{"formula": "Sc2MoO6", "sg": "I-42m", "xc": "HSE06 hybrid DFT", "energy of formation [eV/atom]": -2.88}
{"formula": "Na2ScBiS4", "sg": "P2/m", "xc": "r2SCAN meta-GGA", "energy of formation [eV/atom]": -1.45}
{"formula": "Al6P3AsSb2", "sg": "No. 156", "xc": "DFT-LDA", "volume [Å³/atom]": 23.0}
{"formula": "Ti3V3C5N", "sg": "P4/mmm", "xc": "HSE12", "theoretical band gap [eV]": 0.00}
{"formula": "FePd7", "sg": "No. 225", "xc": "r2SCAN+rVV10", "density of states within about 0.2 eV of the Fermi level [states/eV per atom]": 1.008, "spin polarisation near the Fermi level [%]": -58.42, "largest spin moment on one atom [μB]": 3.626}
{"formula": "Ag2AuCu", "sg": "No. 123", "xc": "DFT (PBEsol)", "elastic constant C13 [GPa]": 130.2, "elastic constant C33 [GPa]": 157.1, "elastic constant C44 [GPa]": 56.73, "Drude plasma energy (mean over directions) [eV]": 8.506, "Drude plasma energy (in the basal plane) [eV]": 8.585, "Drude plasma energy (along c) [eV]": 8.346}
{"formula": "Li2YSbTeSe3", "sg": "No. 6", "xc": "r2SCAN meta-GGA", "hole mass (harmonic mean over directions) [m_e]": 0.336, "highest zone-centre vibration of the computed cell [cm⁻¹]": 272.3, "energy of mixing from Li2YSbTe4 and Li2YSbSe4 in the P2/m structure [meV/atom]": 19.70}
{"formula": "Ni2Co3", "sg": "No. 166", "xc": "PBEsol+DMFT", "largest lasting moment of a d shell in the paramagnet [μB]": 0.925, "largest instantaneous moment of a d shell [μB]": 1.651, "mass enhancement of the quasiparticles": 2.296}
{"formula": "B20 NiSi", "sg": "P213", "case": "+2.4% uniaxial strain along [111]", "xc": "AM05", "density of states within about 0.2 eV of the Fermi level [states/eV per atom]": 0.336, "energy relative to the unstrained cell [meV/atom]": 4.071, "uniaxial stress, positive in tension [GPa]": 4.707}
{"formula": "Ba2SiO4", "sg": "Fddd", "xc": "DFT (PBEsol)", "theoretical band gap [eV]": 4.02}
{"formula": "HfTaW4C4", "sg": "No. 10", "xc": "DFT (PBEsol)", "mean distance from Hf to its 6 nearest neighbours [Å]": 2.248, "mean distance from Ta to its 6 nearest neighbours [Å]": 2.222}
{"formula": "CaLaZnNbO6", "sg": "No. 1", "xc": "DFT (PBEsol)", "bulk modulus [GPa]": 152}
{"formula": "Sc2HfZrTi4Sb4", "sg": "No. 38", "xc": "DFT (PBEsol)", "density of states within about 0.4 eV of the Fermi level [states/eV per atom]": 0.833, "shear modulus (Hill average) [GPa]": 54.07, "Young's modulus (Hill average) [GPa]": 140.1, "highest zone-centre vibration of the computed cell [cm⁻¹]": 295.8, "energy of mixing from ScHfTi2Sb2 and ScZrTi2Sb2 in the I4mm structure [meV/atom]": 0.072, "Poisson's ratio (Hill average)": 0.295}
{"formula": "TaVIr2O8", "sg": "No. 71", "case": "-1% (001) biaxial strain", "xc": "r2SCAN+rVV10", "density of states within about 0.4 eV of the Fermi level [states/eV per atom]": 0.302, "spin polarisation near the Fermi level [%]": 23.54, "largest spin moment on one atom [μB]": 1.026}
{"formula": "ordered Si0.5Ge0.3Sn0.2", "sg": "No. 160", "case": "1 GPa", "xc": "r2SCAN meta-GGA", "remark": "without LO-TO splitting", "top optical phonon [cm-1]": 487}
{"formula": "kesterite-type Cu2ZnSnS4", "xc": "HSE12s", "theoretical band gap [eV]": 1.74}